With LAK on r2SCAN geometries, we obtain for an In atom (neighbours O at 2.08, 2.15, 2.17, 2.22, 2.31 and 2.32 Å; nearest metal Zn at 3.23 Å; 2.85 Å from the defect) at interstitial H (charge +1; as a hydroxyl; nearest metals Zn at 2.6 Å, In at 2.7 Å, In at 2.8 Å, Ga at 3.2 Å and Ga at 3.2 Å) in low-density amorphous InGaZnO₄ (5.53 g/cm³) (remark: such values missed their lab check, which had only other elements; a learned potential made the glass; includes a lasting rearrangement of the glass) a C_Q(¹¹⁵In) of -242 MHz and a η (EFG) of 0.84.